Calculated properties

Compound; Space group; System; Method; Remark; Calculated band gap [eV]
rhombohedral NbFeBiSrO₆; R3; -2.25% biaxial strain in the (0001) plane, other dimensions held; PBEsol+DMFT; -; 1.39
orthorhombic PdHf₂O; Cmcm; on the lattice of Hf2PdN; PBEsol+DMFT; -; 0.00
Ca2ScSbO6; Fm-3m; -; GW (G₀W₀@r2SCAN); -; 5.98
MoAu4; C2/m; +1% biaxial strain in the (010) plane; rMS-RPBEl; -; 0.00
ZrPt2Se6; C2/m; -2.4% biaxial strain in the (001) plane; GW (G₀W₀@HSE06); -; 1.23
monoclinic Mo₃Ta₂V₂; C2/m; on the lattice of V2W2Mo3; SCAN+rVV10; -; 0.00
rhombohedral Al₄Pt₃; R-3m; on the lattice of Rh3Al4; hybrid DFT (HSE06); -; 0.00
monoclinic Tl₃RbCs₂I₆; C2/m; -; hybrid DFT (HSE06); -; 3.89
rhombohedral ZnBa₃Se₄; R-3c; -; GW (G₀W₀@HSE06); -; 3.09
Mn2Cu9Sb; P4/mmm; at 3 GPa; PBEsol+SOC; -; 0.00
CdMnO3; I4/mcm; -; hybrid DFT (HSE06); not the ground state; 0.74
orthorhombic Al₂GaPdIr₂Hf₃; Amm2; -; MS-PBEl; -; 0.00
hexagonal Al₃B₅N₈; P-6m2; -; hybrid DFT (HSE06); -; 3.65
triclinic AuNi₄Mn; P-1; on the lattice of MnPd4Au; DFT (r2SCAN); -; 0.00
tetragonal CdPbTeSe; P4/mmm; -; MS-B86bl; -; 0.00
tetragonal RhRuTi₆; I4/mmm; on the lattice of Zr6RuRh; r2SCAN+SOC; -; 0.00
trigonal TiZrHfSe₆; P312; +1% biaxial strain in the (0001) plane; r2SCAN+D3(BJ); -; 0.36
tetragonal MgBa₂S₂Br₂; I4/mmm; +2.4% biaxial strain in the (001) plane; r2SCANh; -; 3.75
orthorhombic VLuPO; Pmma; +1% biaxial strain in the (100) plane; DFT-PBEsol; -; 0.00
orthorhombic PtCd₂O₄; Cmmm; on the lattice of Ca2PtO4; PBE0-1/3; doubtful; 3.51
rhombohedral ZrSc₈N₆; R-3; at 1.5 GPa; r2SCAN+SOC; -; 0.00
tetragonal AuNa₂K₃O₂Te; P-4m2; +2% biaxial strain in the (001) plane, other dimensions held; HLE17; -; 2.59
rorisite (CaFCl); P4/nmm; +2.4% biaxial strain in the (001) plane; hybrid DFT (HSE06); -; 7.28
HfScCu2Si2; P21/m; +2.4% biaxial strain in the (100) plane, other dimensions held; DFT-PBEsol; -; 0.00
tetragonal AuNb; P4/mmm; +2% biaxial strain in the (001) plane, other dimensions held; HISS; -; 0.00
tetragonal CoHfC₂; P4/nmm; -; WC; -; 0.00
monoclinic barium diazide; P2₁/m; -; vdW-DF3-opt2; -; 3.76
monoclinic C₇H₆As₂; P2₁; -; DSH; -; 3.54
rhombohedral ordered Hg₀.₄Cd₀.₆S₀.₂Se₀.₈; R3m; on the lattice of Hg2Zn3SSe4; hybrid DFT (HSE06); -; 0.85
tetragonal Tl₅ScLu₄; P4/mmm; -; DFT-PBEsol; -; 0.00
ZnHgSSe; P3m1; -; GW (G₀W₀@r2SCAN); -; 1.17
hexagonal Zr₃Hf₃GeSi₂; P-62m; +0.5% biaxial strain in the (11-20) plane; hybrid DFT (HSE06); -; 0.00